compound & method & remark & result \\
\hline
single-atom Mg on a free-standing graphene monolayer with a C divacancy & rev-vdW-DF2 on r2SCAN+rVV10 geometries & not checked against measurements; a trap on the path costs more to leave; leaving the opening costs more & penetration barrier through the sheet from the landing site 0.25 eV \\
reaction TeBr(NH₂)(g) + e⁻ → TeBr⁺(g) + NH₂⁻(g) + e⁻ & B2GP-PLYP-D3(BJ)//ωB97X-D3(BJ) & not checked against measurements & Eth (thermochemical, 0 K) 10.24 eV \\